{"compound": "rhombohedral HfZr₂Ti₄N₇", "space_group": "R3m, rhombohedral", "system": "O dopant on a N site (site 4 of 7), 4.76% O doping", "method": "DFT (PBEsol)", "average DOS within approximately ±0.4 eV of the Fermi level [states/eV per atom]": 0.375}
{"compound": "tetragonal RbCu₄Se₃", "space_group": "P4/mmm, tetragonal", "method": "DFT (PBEsol)", "average DOS within approximately ±0.4 eV of the Fermi level [states/eV per atom]": 0.473}
{"compound": "rhombohedral ZnB₂CrO₆", "space_group": "R-3, rhombohedral", "system": "neutral B-on-Zn antisite, simulation box of 40 atoms", "method": "DFT (PBEsol)", "average DOS within approximately ±0.4 eV of the Fermi level [states/eV per atom]": 0.296, "degree of spin polarisation around EF [%]": 100, "total magnetic moment per cell [μB]": 9, "maximum local spin moment [μB]": 2.083}
{"compound": "tetragonal RhNiSi₂", "space_group": "P4mm, tetragonal", "method": "r2SCAN+rVV10", "average DOS within approximately ±0.4 eV of the Fermi level [states/eV per atom]": 0.364}